First-principles data

OSiSr₃ (space group Imma); MACE-MPA-0 (machine-learned potential); modulus of rigidity (Hill average): 31.84 GPa; polycrystalline Young's modulus (Hill): 78.86 GPa; Poisson's ratio ν_H in the Hill approximation: 0.238; longitudinal wave velocity of the polycrystalline aggregate: 4.823 km s⁻¹; speed of sound (shear waves, polycrystal): 2.827 km s⁻¹; Debye temperature derived from elastic moduli: 316.7 K
BaLi₂SiTe₄ (space group I4̄2m); PET-MAD-S 1.6 (machine-learned potential); modulus of rigidity (Hill average): 15.16 GPa; polycrystalline Young's modulus (Hill): 38.57 GPa; elastic stiffness coefficient c11: 52.31 GPa; elastic stiffness coefficient c12: 22.60 GPa; elastic stiffness coefficient c13: 18.75 GPa; elastic stiffness coefficient c33: 35.02 GPa
Co₃Cu₅Ni₂ (space group P3m1); EAM (force field); modulus of rigidity (Hill average): 59.23 GPa; polycrystalline Young's modulus (Hill): 156.3 GPa; elastic stiffness coefficient c11: 244.1 GPa; elastic stiffness coefficient c12: 123.6 GPa; elastic stiffness coefficient c13: 75.46 GPa; elastic stiffness coefficient c33: 264.8 GPa
ZrV3Mo2Ge4 (space group Amm2); PET-OMat-S (machine-learned potential); modulus of rigidity (Hill average): 72.12 GPa; polycrystalline Young's modulus (Hill): 188.3 GPa; largest normal-mode wavenumber at the simulation cell's Brillouin-zone center: 306.7 1/cm; alloy formation enthalpy from the P4/mbm parent compounds V₂MoGe₂ and Zr₂MoGe₂: 36.63 meV atom⁻¹; Poisson's ratio ν_H in the Hill approximation: 0.305; longitudinal wave velocity of the polycrystalline aggregate: 5.764 km s⁻¹
BaCa₂Cu₂N₂Sr (space group Amm2); PET-OMat-S (machine-learned potential); modulus of rigidity (Hill average): 25.27 GPa; polycrystalline Young's modulus (Hill): 63.17 GPa; largest normal-mode wavenumber at the simulation cell's Brillouin-zone center: 396.9 1/cm; alloy formation enthalpy from the Cmcm parent compounds SrCaCuN and BaCaCuN: 1.726 meV atom⁻¹; Poisson's ratio ν_H in the Hill approximation: 0.250; longitudinal wave velocity of the polycrystalline aggregate: 4.260 km s⁻¹
cubic AlH₆K₂Li; r²SCAN; modulus of rigidity (Hill average): 28.02 GPa; polycrystalline Young's modulus (Hill): 65.73 GPa; elastic stiffness coefficient c11: 56.28 GPa; elastic stiffness coefficient c12: 22.07 GPa; elastic stiffness coefficient c44: 39.01 GPa; Poisson's ratio ν_H in the Hill approximation: 0.173
Ca₂Mn₂O₈V (space group C2); PET-OMat-S (machine-learned potential); modulus of rigidity (Hill average): 53.68 GPa; polycrystalline Young's modulus (Hill): 140.9 GPa; largest normal-mode wavenumber at the simulation cell's Brillouin-zone center: 855.5 1/cm; alloy formation enthalpy from the C2/m parent compounds Ca₂V₃O₈ and Ca₂Mn₃O₈: -9.716 meV atom⁻¹; Poisson's ratio ν_H in the Hill approximation: 0.312; longitudinal wave velocity of the polycrystalline aggregate: 7.121 km s⁻¹
Ta3Au2 (space group I4/mmm); PET-MAD-S 1.6 (machine-learned potential); modulus of rigidity (Hill average): 62.94 GPa; polycrystalline Young's modulus (Hill): 169.2 GPa; elastic stiffness coefficient c11: 218.0 GPa; elastic stiffness coefficient c12: 171.9 GPa; elastic stiffness coefficient c13: 145.6 GPa; elastic stiffness coefficient c33: 267.9 GPa
CoPdZr₄ (space group P4/mcc); PET-OMat-S (machine-learned potential); modulus of rigidity (Hill average): 17.10 GPa; polycrystalline Young's modulus (Hill): 48.87 GPa; elastic stiffness coefficient c11: 149.3 GPa; elastic stiffness coefficient c12: 125.2 GPa; elastic stiffness coefficient c13: 83.48 GPa; elastic stiffness coefficient c33: 154.8 GPa
Se₃Sr (space group P4̄2₁m); PET-OMat-S (machine-learned potential); modulus of rigidity (Hill average): 18.88 GPa; polycrystalline Young's modulus (Hill): 47.58 GPa; elastic stiffness coefficient c11: 55.99 GPa; elastic stiffness coefficient c12: 36.77 GPa; elastic stiffness coefficient c13: 15.36 GPa; elastic stiffness coefficient c33: 54.50 GPa
LaMo₂N₆Y (space group Pm); PET-OMAD-S (machine-learned potential); modulus of rigidity (Hill average): 44.88 GPa; polycrystalline Young's modulus (Hill): 117.8 GPa; largest normal-mode wavenumber at the simulation cell's Brillouin-zone center: 909.1 1/cm; alloy formation enthalpy from the P21/m parent compounds YMoN₃ and LaMoN₃: 6.748 meV atom⁻¹; Poisson's ratio ν_H in the Hill approximation: 0.312; longitudinal wave velocity of the polycrystalline aggregate: 5.583 km s⁻¹
AgLaSi (space group Cmcm); PET-OMAD-S (machine-learned potential); modulus of rigidity (Hill average): 42.75 GPa; polycrystalline Young's modulus (Hill): 108.4 GPa; Poisson's ratio ν_H in the Hill approximation: 0.268; longitudinal wave velocity of the polycrystalline aggregate: 4.454 km s⁻¹; speed of sound (shear waves, polycrystal): 2.508 km s⁻¹; Debye temperature derived from elastic moduli: 294.8 K
K3Ba6Bi2SbO3 (space group C2/m); SevenNet-l3i5 (machine-learned potential); modulus of rigidity (Hill average): 15.90 GPa; polycrystalline Young's modulus (Hill): 41.56 GPa; largest normal-mode wavenumber at the simulation cell's Brillouin-zone center: 241.3 1/cm; alloy formation enthalpy from the P4/mmm parent compounds KBa₂BiO and KBa₂SbO: 0.184 meV atom⁻¹; Poisson's ratio ν_H in the Hill approximation: 0.307; longitudinal wave velocity of the polycrystalline aggregate: 3.287 km s⁻¹
AgCu₂Fr₃Sb₂ (space group C2/m); PET-MAD-S 1.6 (machine-learned potential); modulus of rigidity (Hill average): 5.75 GPa; polycrystalline Young's modulus (Hill): 15.83 GPa; largest normal-mode wavenumber at the simulation cell's Brillouin-zone center: 232.7 1/cm; Poisson's ratio ν_H in the Hill approximation: 0.376; longitudinal wave velocity of the polycrystalline aggregate: 2.108 km s⁻¹; speed of sound (shear waves, polycrystal): 0.941 km s⁻¹
PtPdZn4 (space group C2/m); PET-MAD-S 1.6 (machine-learned potential); modulus of rigidity (Hill average): 31.06 GPa; polycrystalline Young's modulus (Hill): 85.94 GPa; Poisson's ratio ν_H in the Hill approximation: 0.383; longitudinal wave velocity of the polycrystalline aggregate: 3.855 km s⁻¹; speed of sound (shear waves, polycrystal): 1.676 km s⁻¹; Debye temperature derived from elastic moduli: 233.3 K
S₇SeZr₄ (space group R3m); PET-OMAD-S (machine-learned potential); modulus of rigidity (Hill average): 26.89 GPa; polycrystalline Young's modulus (Hill): 66.31 GPa; largest normal-mode wavenumber at the simulation cell's Brillouin-zone center: 325.1 1/cm; alloy formation enthalpy from the Fd3̄m parent compounds ZrS₂ and ZrSe₂: -0.667 meV atom⁻¹; Poisson's ratio ν_H in the Hill approximation: 0.233; longitudinal wave velocity of the polycrystalline aggregate: 4.366 km s⁻¹
Ag₇Pd₂ (space group P3̄1m); GGA-PBEsol; modulus of rigidity (Hill average): 40.02 GPa; polycrystalline Young's modulus (Hill): 109.3 GPa; elastic stiffness coefficient c11: 206.2 GPa; elastic stiffness coefficient c12: 108.7 GPa; elastic stiffness coefficient c13: 93.29 GPa; elastic stiffness coefficient c33: 220.0 GPa
Cd₃Mg₂S₃Te₂ (space group R3m); SevenNet-l3i5 (machine-learned potential); modulus of rigidity (Hill average): 15.45 GPa; polycrystalline Young's modulus (Hill): 41.41 GPa; elastic stiffness coefficient c11: 66.96 GPa; elastic stiffness coefficient c12: 33.20 GPa; elastic stiffness coefficient c13: 28.68 GPa; elastic stiffness coefficient c33: 74.00 GPa
Pb₃SeSn₃Te₅ (space group P2/m); MACE-MPA-0 (machine-learned potential); modulus of rigidity (Hill average): 20.59 GPa; polycrystalline Young's modulus (Hill): 52.42 GPa; Poisson's ratio ν_H in the Hill approximation: 0.273; longitudinal wave velocity of the polycrystalline aggregate: 3.058 km s⁻¹; speed of sound (shear waves, polycrystal): 1.709 km s⁻¹; Debye temperature derived from elastic moduli: 176.1 K
Mn7CrCo (space group Fmm2); MEAM (force field); modulus of rigidity (Hill average): 42.68 GPa; polycrystalline Young's modulus (Hill): 116.7 GPa; largest normal-mode wavenumber at the simulation cell's Brillouin-zone center: 213.7 1/cm; Poisson's ratio ν_H in the Hill approximation: 0.367; longitudinal wave velocity of the polycrystalline aggregate: 5.217 km s⁻¹; speed of sound (shear waves, polycrystal): 2.389 km s⁻¹
ZrV2Ge2 (space group P4/mbm); PET-OMat-S (machine-learned potential); modulus of rigidity (Hill average): 74.87 GPa; polycrystalline Young's modulus (Hill): 191.4 GPa; elastic stiffness coefficient c11: 243.8 GPa; elastic stiffness coefficient c12: 98.87 GPa; elastic stiffness coefficient c13: 99.85 GPa; elastic stiffness coefficient c33: 213.9 GPa
WIrRh (space group P21/m); MACE-MPA-0 (machine-learned potential); modulus of rigidity (Hill average): 169.9 GPa; polycrystalline Young's modulus (Hill): 441.7 GPa; Poisson's ratio ν_H in the Hill approximation: 0.300; longitudinal wave velocity of the polycrystalline aggregate: 5.737 km s⁻¹; speed of sound (shear waves, polycrystal): 3.068 km s⁻¹; Debye temperature derived from elastic moduli: 416.6 K
Al₂BCu₄InS₈ (space group C2); PET-OMAD-S (machine-learned potential); modulus of rigidity (Hill average): 34.04 GPa; polycrystalline Young's modulus (Hill): 90.28 GPa; largest normal-mode wavenumber at the simulation cell's Brillouin-zone center: 563.0 1/cm; alloy formation enthalpy from the I4̄ parent compounds Cu₂AlBS₄ and Cu₂AlInS₄: 36.56 meV atom⁻¹; Poisson's ratio ν_H in the Hill approximation: 0.326; longitudinal wave velocity of the polycrystalline aggregate: 5.677 km s⁻¹
Hf₃P₄Ti (space group P3m1); SevenNet-0 (machine-learned potential); modulus of rigidity (Hill average): 56.51 GPa; polycrystalline Young's modulus (Hill): 147.3 GPa; elastic stiffness coefficient c11: 169.4 GPa; elastic stiffness coefficient c12: 83.53 GPa; elastic stiffness coefficient c13: 108.2 GPa; elastic stiffness coefficient c33: 198.5 GPa